DFT results

Cu3Au-type Pt₃Zn was studied in DFT-PBE, where its density of states within about 0.2 eV of the Fermi energy equals 0.911 states/eV per atom and its average v_F equals 4.253 10⁵ m/s. rutile osmium(IV) oxide was studied in PW91, where its density of states within about 0.2 eV of the Fermi energy equals 0.509 states/eV per atom. fluorite-type niobium dihydride [Fm3̄m, No. 225] was studied in DFT (r2SCAN), where its density of states within about 0.2 eV of the Fermi energy equals 0.318 states/eV per atom, its average v_F equals 5.661 10⁵ m/s, its directionally averaged bare plasma frequency equals 6.053 eV and its orientation-averaged ρλ product equals 8.185 10⁻¹⁶ Ω m². Within DFT-PBE, rock-salt NbC [Fm-3m] is found to have a density of states within about 0.2 eV of the Fermi energy of 0.358 states/eV per atom and an average v_F of 8.237 10⁵ m/s. Within optB88-vdW, trigonal Be₂P₂Pb [P3̄m1, No. 164] is found to have a density of states within about 0.2 eV of the Fermi energy of 0.189 states/eV per atom. Within DFT (LDA), cubic Ga₂LiPt [Fm3̄m, No. 225] is found to have a density of states within about 0.2 eV of the Fermi energy of 0.222 states/eV per atom and an average v_F of 10.80 10⁵ m/s. Within RPBE, tetragonal BaSi₄ [I4/mmm, No. 139] (remark: doubtful) is found to have a density of states within about 0.2 eV of the Fermi energy of 0.383 states/eV per atom. Within DFT-PBEsol, hcp Sc [P63/mmc] (-4.5% uniaxial strain along [0001], other dimensions held) is found to have a density of states within about 0.2 eV of the Fermi energy of 1.709 states/eV per atom, an average v_F of 2.799 10⁵ m/s, a directionally averaged bare plasma frequency of 4.286 eV, an ab-plane unscreened plasma frequency of 3.480 eV, a c-axis Drude plasma frequency of 5.557 eV and an orientation-averaged ρλ product of 8.353 10⁻¹⁶ Ω m².